Computed values

With harmonic transition-state theory on rev-vdW-DF2, we obtain for the reaction Ru(acac)2(CO)2* → Ru(acac)2(CO)* + CO* on Ru(10-15) precovered with 5.9 CO per nm² (1.69 nm² cell, acac: acetylacetonate) (remark: this method missed its lab check on clean surfaces' barriers; any barrier to entering the layer is left out; may be too fast, as any rise to the separated fragments isn't counted) a log10 of the reaction probability per collision from the gas (300 °C, if the layer doesn't block it) of 0.0.
With harmonic transition-state theory on r2SCAN+rVV10//rev-vdW-DF2, we obtain for the reaction MoHCp(CO)3* → MoH(cyclo[CCHCHCHCH])(CO)3* + H* on Mo(110) precovered with 1.7 (Cp) per nm² (slab cell with a surface area of 1.75 nm²) (remark: the same calculation in rev-vdW-DF2 missed its lab check on clean surfaces' barriers; the barrier may be too high, as the path starts above the reactants' lowest state; may be too fast, as any rise to the separated fragments isn't counted) a log10 of the reaction probability per collision from the gas (300 °C, if the layer doesn't block it) of 0.0.